## ordered Y2GeBr1.5Cl0.5 (space group Cm, monoclinic)
r2SCAN meta-GGA results
theoretical lowest direct band-gap energy E_dir: 0.336 eV

## dimagnesium titanate (Mg2TiO4) (space group P-3m1, trigonal)
BEEF-vdW results
theoretical lowest direct band-gap energy E_dir: 4.401 eV

## wolframite indium orthotantalate, -0.5% [010] uniaxial strain
HSE06 hybrid DFT results
theoretical lowest direct band-gap energy E_dir: 5.495 eV

## SiC (space group P42/mnm), +0.8% biaxial strain in the (001) plane
r2SCAN meta-GGA results
theoretical lowest direct band-gap energy E_dir: 3.492 eV
measured: unstrained SiC (cubic, F-43m): smallest direct gap 6.0 eV (300 K)

## ordered CsNa0.5Li0.5Te0.25Se0.75 (space group Fmm2, orthorhombic), under 3 GPa
GLLB-SC results
theoretical lowest direct band-gap energy E_dir: 4.837 eV

## ordered Rb0.5K0.5AuSe0.5S0.5 (space group Amm2, orthorhombic), +1% isotropic strain within the (001) plane
TPSSh results
theoretical lowest direct band-gap energy E_dir: 2.915 eV

## Pb2GeSe2Te (space group P3m1, trigonal)
r2SCAN meta-GGA results
theoretical lowest direct band-gap energy E_dir: 0.918 eV

## NaPSe2 (space group R-3m, rhombohedral)
DFT-LDA results
theoretical lowest direct band-gap energy E_dir: 0.907 eV

## actinium(III) oxide (Ac2O3) (space group P-3m1, trigonal), under 12 GPa
DD-r²SCANH results
theoretical lowest direct band-gap energy E_dir: 6.064 eV

## Zn2HfSnO6 (space group R3)
evGW0@r²SCAN results
theoretical lowest direct band-gap energy E_dir: 4.842 eV

## orthorhombic cesium lead tribromide, +1.6% [010] uniaxial strain
HSE06 hybrid DFT results
theoretical lowest direct band-gap energy E_dir: 3.821 eV

## C3A (Ca3Al2O6) (space group I4/mmm, tetragonal), under 6 GPa
MN12-SX results
theoretical lowest direct band-gap energy E_dir: 4.304 eV